First-principles data

cubic cobalt (Co) (space group Fm$\bar{3}$m), S diffusing interstitially, spin-polarized, FM order by PBEsol + harmonic transition-state theory on rescaled RPBE geometries and vibrations (remark: not checked against measurements; most of the impurity would be trapped at vacancies, so a measured diffusivity would be lower) -> log10 diffusivity (m²/s, T = 100 °C) -24.6, log10 diffusivity (m²/s, T = 400 °C) -16.1, log10 diffusivity (m²/s, T = 800 °C) -12.1, Arrhenius activation energy E$_a$ of diffusion at 400 °C 1.41 eV, log10 D$_0$ (D$_0$ in m²/s, T = 400 °C) -5.5
Ta2AlC (space group P63/mmc), Cl migration by the interstitial mechanism, in the slowest direction, along [001] by r2SCAN + harmonic transition-state theory (remark: not checked against measurements) -> log10 diffusivity (m²/s, T = 100 °C) -93.1, log10 diffusivity (m²/s, T = 400 °C) -54.1, log10 diffusivity (m²/s, T = 800 °C) -36.1, Arrhenius activation energy E$_a$ of diffusion at 400 °C 6.47 eV, log10 D$_0$ (D$_0$ in m²/s, T = 400 °C) -5.7
Ru2Al3 (space group I4/mmm), Ar migration by the interstitial mechanism, in the fastest direction, within the (001) plane by r2SCAN + harmonic transition-state theory (remark: not checked against measurements; the small cell strains the interstitial, raising its energy; the small cell strains the saddle, raising its energy; a lower path may have been missed; most of the impurity would be trapped at vacancies, so a measured diffusivity would be lower) -> log10 diffusivity (m²/s, T = 100 °C) -16.6, log10 diffusivity (m²/s, T = 400 °C) -12.2, log10 diffusivity (m²/s, T = 800 °C) -10.1, Arrhenius activation energy E$_a$ of diffusion at 400 °C 0.73 eV, log10 D$_0$ (D$_0$ in m²/s, T = 400 °C) -6.7
hexagonal tantalum diboride (TaB$_2$) (space group P6/mmm), Cl diffusing interstitially, along the slowest axis, only weakly anisotropic by r2SCAN+rVV10 + harmonic transition-state theory on rescaled r2SCAN geometries and vibrations (remark: not checked against measurements; the real crystal is probably full of vacancies, unlike this ideal one; the small cell strains the interstitial, raising its energy; the small cell strains the saddle, raising its energy; most of the impurity would be trapped at vacancies, so a measured diffusivity would be lower) -> log10 diffusivity (m²/s, T = 100 °C) -20.6, log10 diffusivity (m²/s, T = 400 °C) -14.1, log10 diffusivity (m²/s, T = 800 °C) -11.2, Arrhenius activation energy E$_a$ of diffusion at 400 °C 1.06 eV, log10 D$_0$ (D$_0$ in m²/s, T = 400 °C) -6.2
tetragonal Ta$_4$N$_5$ (space group I4/m), F diffusing interstitially, migration through the N site with F kicking out its occupant, direction of minimum diffusivity, (001) in-plane by r2SCAN+rVV10 + harmonic transition-state theory on rescaled r2SCAN geometries and vibrations (remark: not checked against measurements; the barrier for three-dimensional diffusion is at rougher settings; one hop wasn't confirmed by a DFT saddle, so a barrier may be higher; most of the impurity would be trapped at vacancies, so a measured diffusivity would be lower) -> log10 diffusivity (m²/s, T = 100 °C) -56.7, log10 diffusivity (m²/s, T = 400 °C) -34.6, log10 diffusivity (m²/s, T = 800 °C) -24.2, Arrhenius activation energy E$_a$ of diffusion at 400 °C 3.69 eV, log10 D$_0$ (D$_0$ in m²/s, T = 400 °C) -7.0
tetragonal ruthenium dioxide (RuO$_2$) (space group P4$_2$/mnm), S diffusing interstitially, along the slowest axis, only weakly anisotropic by r2SCAN+rVV10 + harmonic transition-state theory on rescaled r2SCAN geometries and vibrations (remark: not checked against measurements; run without spin, though r2SCAN would give the crystal moments; a lower path may have been missed; most of the impurity would be trapped at vacancies, so a measured diffusivity would be lower) -> log10 diffusivity (m²/s, T = 100 °C) -28.3, log10 diffusivity (m²/s, T = 400 °C) -18.4, log10 diffusivity (m²/s, T = 800 °C) -13.8, Arrhenius activation energy E$_a$ of diffusion at 400 °C 1.64 eV, log10 D$_0$ (D$_0$ in m²/s, T = 400 °C) -6.1
TiTaN2 (space group I41/amd), O migration by the interstitial mechanism, on the way O takes a site of N and pushes that atom out, in the fastest direction, along [001] by PBEsol + harmonic transition-state theory on rescaled r2SCAN geometries and vibrations (remark: not checked against measurements; the real crystal is probably full of vacancies, unlike this ideal one; one saddle of the network is mostly a move of host atoms, with an assumed prefactor; most of the impurity would be trapped at vacancies, so a measured diffusivity would be lower) -> log10 diffusivity (m²/s, T = 100 °C) -27.5, log10 diffusivity (m²/s, T = 400 °C) -18.0, log10 diffusivity (m²/s, T = 800 °C) -13.7, Arrhenius activation energy E$_a$ of diffusion at 400 °C 1.57 eV, log10 D$_0$ (D$_0$ in m²/s, T = 400 °C) -6.3
cubic niobium (Nb) (space group Im$\bar{3}$m), F diffusing interstitially by RPBE + harmonic transition-state theory on rescaled r2SCAN geometries and vibrations (remark: not checked against measurements) -> log10 diffusivity (m²/s, T = 100 °C) -13.4, log10 diffusivity (m²/s, T = 400 °C) -10.6, log10 diffusivity (m²/s, T = 800 °C) -9.4, Arrhenius activation energy E$_a$ of diffusion at 400 °C 0.46 eV, log10 D$_0$ (D$_0$ in m²/s, T = 400 °C) -7.2
tetragonal AlTiN$_2$ (space group I4$_1$/amd), P diffusing interstitially, P on the N site with that atom kicked out in the ground state, along the fastest diffusion direction, in the (001) plane by r2SCAN + harmonic transition-state theory (remark: not checked against measurements; the small cell strains the interstitial, raising its energy; the small cell strains the saddle, raising its energy; one saddle of the network is mostly a move of host atoms, with an assumed prefactor; most of the impurity would be trapped at vacancies, so a measured diffusivity would be lower) -> log10 diffusivity (m²/s, T = 100 °C) -34.9, log10 diffusivity (m²/s, T = 400 °C) -22.2, log10 diffusivity (m²/s, T = 800 °C) -16.5, Arrhenius activation energy E$_a$ of diffusion at 400 °C 2.09 eV, log10 D$_0$ (D$_0$ in m²/s, T = 400 °C) -6.6
single O atom inserted into amorphous W$_2$C, ensemble average over cells, tunneling effects ignored by RPBE + harmonic transition-state theory on rescaled r2SCAN geometries and vibrations (remark: not checked against measurements; an unconverged hop may be higher; a most stable site has a host atom moved to another place, and a lower one may have been missed; for H in metallic glasses such barriers are mostly above the measured ones; a learned potential made the glass; may be off by several orders of magnitude) -> log₁₀[D(25 °C)/(m²/s)] -51.1, log₁₀[D(100 °C)/(m²/s)] -42.2, log₁₀[D(400 °C)/(m²/s)] -26.3
Ta (space group P42/mnm), C migration by the interstitial mechanism, in the fastest direction, nearly isotropic by r2SCAN+rVV10 + harmonic transition-state theory on rescaled r2SCAN geometries and vibrations (remark: the same calculation in r2SCAN missed its lab check on diffusivities) -> log10 diffusivity (m²/s, T = 100 °C) -20.1, log10 diffusivity (m²/s, T = 400 °C) -13.7, log10 diffusivity (m²/s, T = 800 °C) -10.8, Arrhenius activation energy E$_a$ of diffusion at 400 °C 1.05 eV, log10 D$_0$ (D$_0$ in m²/s, T = 400 °C) -5.8
orthorhombic rhodium silicide (RhSi) (space group Pnma), He diffusing interstitially, helium substitutes for and ejects a lattice silicon atom during migration, along [010], where diffusion is fastest by PBEsol + harmonic transition-state theory on rescaled r2SCAN geometries and vibrations (remark: not checked against measurements) -> log10 diffusivity (m²/s, T = 100 °C) -19.5, log10 diffusivity (m²/s, T = 400 °C) -13.5, log10 diffusivity (m²/s, T = 800 °C) -10.6, Arrhenius activation energy E$_a$ of diffusion at 400 °C 1.01 eV, log10 D$_0$ (D$_0$ in m²/s, T = 400 °C) -5.9